DFT results

Ca₁₀Al₆Si₁₃N₃₀ (P1) by r2SCAN → electron mass (at 20° from b) 0.89 m_e, electron mass (at 20° from a) 1.4 m_e
Tl₃NiMn₂Cl₉ (P-3m1) by r2SCAN+U → electron mass (in the ab plane) 1.4 m_e
Ba2Mn2TiSi2O9(PO4) (P-1) by r2SCAN+U → electron mass (at 4° from a) 2.4 m_e, electron mass (at 5° from b) 3.1 m_e
C14H12CdN8S2 (C2/c) by r2SCAN+rVV10 → electron mass (along c) 2.1 m_e
RhF₃ (R-3c) by r2SCAN → electron mass (in the ab plane) 3.1 m_e, electron mass (along c) 3.7 m_e
Tl₂Sn(PO₄)₂ (P-3) by r2SCAN → electron mass (in the ab plane) 0.77 m_e, electron mass (along c) 7.5 m_e
Ga-1212 Sr₂EuCu₂GaO₇ by r2SCAN → electron mass (along b) 14 m_e, electron mass (along c) 14 m_e
La₂PrNdO₄Se₃ (Amm2) by r2SCAN → electron mass (along a) 0.11 m_e, electron mass (along b) 2.4 m_e, electron mass (along c) 4.2 m_e
Cu₂MgGeSe₄ (I-42m) by r2SCAN → electron mass (in the ab plane) 0.12 m_e, electron mass (along c) 0.11 m_e
Ce₂PuS₆ (Immm) by r2SCAN → electron mass (along a) 5.8 m_e
MgCrBO₄ (Pnma) by r2SCAN+U → electron mass (along c) 5.2 m_e, electron mass (along b) 8.5 m_e, electron mass (along a) 17 m_e
RbH₃As₄O₁₂ (P1) by r2SCAN → electron mass (at 14° from a) 0.48 m_e, electron mass (at 12° from [01−1]) 0.59 m_e, electron mass (at 15° from [111]) 0.72 m_e